Simulation summary

ωB97X-D3(BJ) predicts that the complex of Hf(C₂H₅)F₃ with Al(C₂H₅)₂F formed when HfF₄ and Al(C₂H₅)₃ exchange ligands in the gas phase (2S+1 = 1) has a d(Al–F) for the bond formed by the reaction of 1.82 Å and a Mayer bond order of the Al–F bond formed in the reaction of 0.58.
ωB97X-D3(BJ) predicts that the transition state for the gas-phase ligand-exchange reaction SiF₄ + Al(CH₃)₃ → SiF₃CH₃ + Al(CH₃)₂F (along the singlet reaction coordinate) has a length of the developing aluminum–fluorine bond of 1.96 Å and a Mayer bond order (MBO) of the Al–F bond being formed of 0.36.
ωB97X-D3(BJ) gives the product complex of the gas-phase ligand exchange TaF5 + AlCl3 → TaClF4 + AlCl2F (singlet) a d(Al–F) for the bond formed by the reaction of 1.79 Å and a Mayer bond order of the Al–F bond formed in the reaction of 0.66.
ωB97X-D3(BJ) gives the transition state for the gas-phase ligand-exchange reaction MoF₆ + AlH(CH₃)₂ → MoHF₅ + Al(CH₃)₂F (step 2 of 2 on the singlet surface) a d(Al–F) for the bond formed by the reaction of 1.74 Å and a Mayer bond order of the Al–F bond formed in the reaction of 0.73.
ωB97X-D3(BJ) gives the encounter complex for gas-phase conversion of MoF₆ and Al(CH₃)₃ into Mo(CH₃)F₅ and Al(CH₃)₂F by ligand exchange (2S+1 = 1) a d(Al–F) for the bond formed by the reaction of 2.25 Å and a Mayer bond order of the Al–F bond formed in the reaction of 0.11.
ωB97X-D3(BJ) gives the transition state for the gas-phase abstraction reaction AlF₃ + H → AlF₂ + HF (S = 1/2 pathway) a length of the Al-F bond being cleaved of 1.87 Å, an order of the breaking aluminum-fluorine bond from Mayer analysis of 0.54, a length of the developing hydrogen–fluorine bond of 1.11 Å and a Mayer bond order (MBO) of the H–F bond being formed of 0.52.
ωB97X-D3(BJ) predicts that an intermediate species in the vapor-phase ligand exchange of AlF₃ with Al(CH₃)₂Cl producing AlClF₂ and Al(CH₃)₂F (in the singlet state, with the new bonds and those yet to be cleaved) has an aluminum–fluorine distance for the bond that the reaction cleaves of 1.78 Å, an Al-F MBO (bond broken on reaction) of 0.66, an aluminum–chlorine distance for the bond that the reaction cleaves of 2.36 Å, an Al-Cl MBO (bond broken on reaction) of 0.54, a d(Al–Cl) for the bond formed by the reaction of 2.22 Å and a Mayer bond order of the Al–Cl bond formed in the reaction of 0.77.
B3LYP-D4/C-PCM gives the intermediate in the aqueous cleavage of the Al-F bond of AlF2(H2O)3-F by HF (3 further explicit waters, etchant at 1 mol/L, a path on which the metal first binds the new group; at this point: with the bond whole and a new group other than water on the metal) an internuclear distance of the scissile Al–F bond to the leaving group of 1.744 Å.
B3LYP-D4/C-PCM predicts that the intermediate in the aqueous cleavage of the Al-F bond of [AlF(H2O)4-F]⁺ by F⁻ (3 further explicit waters, etchant at 1 mol/L, a path on which the metal first binds the new group; at this point: with the bond whole and a new group other than water on the metal) has an internuclear distance of the scissile Al–F bond to the leaving group of 1.768 Å.
ωB97X-D3(BJ) gives gaseous AlF2(NH2)⁻ (doublet, anion of: amidodifluoroaluminium) a center-to-ligand Al-F separation of 1.709 Å, an internuclear separation R(Al–N) of 1.847 Å, an angle subtended at Al by two F atoms of 111 degrees and a ∠F–Al–N of 109 degrees.
ωB97X-D3(BJ) gives the product complex of the gas-phase ligand exchange TiF4 + AlH(CH3)2 → TiHF3 + Al(CH3)2F (singlet) a d(Al–F) for the bond formed by the reaction of 1.82 Å and a Mayer bond order of the Al–F bond formed in the reaction of 0.57.
ωB97X-D3(BJ) gives the complex of AlClF₂ with TiCl₃F formed when AlF₃ and TiCl₄ exchange ligands in the gas phase (2S+1 = 1) an aluminum–fluorine distance for the bond that the reaction cleaves of 1.79 Å, an Al-F MBO (bond broken on reaction) of 0.63, a titanium–chlorine distance for the bond that the reaction cleaves of 4.37 Å, a Ti-Cl MBO (bond broken on reaction) of 0.00, a d(Al–Cl) for the bond formed by the reaction of 2.07 Å and a Mayer bond order of the Al–Cl bond formed in the reaction of 1.24.
ωB97X-D3(BJ) gives the reactant complex of the gas-phase abstraction AlF3 + SiH3 → AlF2 + SiH3F (doublet) an aluminum–fluorine distance for the bond that the reaction cleaves of 1.65 Å, an Al-F MBO (bond broken on reaction) of 1.09, a d(Si–F) for the bond formed by the reaction of 3.37 Å and a Mayer bond order of the Si–F bond formed in the reaction of 0.00.
PBE0-D3(BJ) gives gaseous AlH2F a d(Al-F), central atom to ligand of 1.65 Å, a d(Al-H), central atom to ligand of 1.574 Å, a Knizia IAO charge on the central Al atom of 1.11 e and a Bader partial charge on the central aluminum atom of 2.33 e.
ωB97X-D3(BJ) gives the encounter complex for gas-phase conversion of AlF₃ and Al(CH₃)₃ into Al(CH₃)F₂ and Al(CH₃)₂F by ligand exchange (2S+1 = 1) a d(Al–F) for the bond formed by the reaction of 4.80 Å and a Mayer bond order of the Al–F bond formed in the reaction of 0.00.
ωB97X-D3(BJ) gives the reactant complex of the gas-phase protolysis AlF3 + CH3OH → Al(CH3O)F2 + HF (singlet) an aluminum–fluorine distance for the bond that the reaction cleaves of 1.66 Å, an Al-F MBO (bond broken on reaction) of 1.07, a hydrogen–oxygen distance for the bond that the reaction cleaves of 0.97 Å, a H-O MBO (bond broken on reaction) of 0.93, a d(Al–O) for the bond formed by the reaction of 1.91 Å and a Mayer bond order of the Al–O bond formed in the reaction of 0.55.
ωB97X-D3(BJ) gives the gas-phase formation of AlHF₂ and SiHCl₂F from AlF₃ and SiH₂Cl₂ via ligand exchange a bond length r(Al–F) (reactant 1, reacting bond) of 1.64 Å, a Mayer bond index for the Al-F bond that reacts in the first reactant of 1.15, an atomic charge of Al in the first reactant from Hirshfeld population analysis of 0.86 e, a r(Si-H) for the reacting bond of reactant 2 of 1.47 Å, a Mayer bond order (MBO) of the reactive Si–H bond in the second reactant of 0.94 and a Hirshfeld (stockholder) charge of silicon in the second reactant of 0.35 e.
ωB97X-D3(BJ) predicts that an intermediate of the gas-phase ligand exchange NbF5 + AlI3 → NbF4I + AlFI2 (singlet, with both the old and the new bonds) has a d(Al–F) for the bond formed by the reaction of 1.79 Å and a Mayer bond order of the Al–F bond formed in the reaction of 0.63.
ωB97X-D3(BJ) gives the transition state for the gas-phase ligand-exchange reaction NbF₅ + AlH₃ → NbHF₄ + AlH₂F (step 2 of 2 on the singlet surface) a d(Al–F) for the bond formed by the reaction of 1.77 Å and a Mayer bond order of the Al–F bond formed in the reaction of 0.69.
ωB97X-D3(BJ) predicts that the transition state for the gas-phase ligand-exchange reaction IrF₆ + Al(C₂H₅)₃ → Ir(C₂H₅)F₅ + Al(C₂H₅)₂F (quartet path, step 2 of 2) has a d(Al–F) for the bond formed by the reaction of 1.78 Å and a Mayer bond order of the Al–F bond formed in the reaction of 0.66.
ωB97X-D3(BJ) predicts that the reactant complex (RC) of the silylation AlF₃(g) + SiH₂Cl₂(g) → Al(SiHCl₂)F₂(g) + HF(g) (2S+1 = 1) has an aluminum–fluorine distance for the bond that the reaction cleaves of 1.67 Å, an Al-F MBO (bond broken on reaction) of 0.97, a hydrogen–silicon distance for the bond that the reaction cleaves of 1.46 Å, a H-Si MBO (bond broken on reaction) of 0.95, a d(Al–Si) for the bond formed by the reaction of 3.34 Å and a Mayer bond order of the Al–Si bond formed in the reaction of 0.00.
ωB97X-D3(BJ) gives the post-abstraction complex for AlF₃ + H → AlF₂ + HF (gas phase) (spin multiplicity 2) an aluminum–fluorine distance for the bond that the reaction cleaves of 2.12 Å, an Al-F MBO (bond broken on reaction) of 0.31, a d(H–F) for the bond formed by the reaction of 0.95 Å and a Mayer bond order of the H–F bond formed in the reaction of 0.88.
ωB97X-D3(BJ) predicts that the complex of MoF₅I with AlFI₂ formed when MoF₆ and AlI₃ exchange ligands in the gas phase (2S+1 = 1) has a d(Al–F) for the bond formed by the reaction of 1.77 Å and a Mayer bond order of the Al–F bond formed in the reaction of 0.66.
PBE0-D3(BJ) predicts that gaseous AlF3 has a d(Al-F), central atom to ligand of 1.628 Å, a Knizia IAO charge on the central Al atom of 1.81 e and a Bader partial charge on the central aluminum atom of 2.57 e.